First-principles data

At the rev-vdW-DF2 level, GeSc2Te4 (space group R3m) shows a DOS at EF of 0.247 states/eV per atom.
According to PET-MAD-S 1.6 (machine-learned potential), Si2CGe (space group P3m1) has a formation energy of 0.35 eV/atom.
According to HSE06, In3PAsSb (space group #44) ((100)-plane biaxial strain: +1.5%, cell clamped out of plane) (remark: doubtful: the step to a band edge, which was taken from another method's bands, may not hold here) has a computed band gap Eg of 0.00 eV.
At the vdW-DF level, GaBN2 (space group Pmm2) (on the lattice of AlBN2) shows an electron effective mass of 0.53 m_0.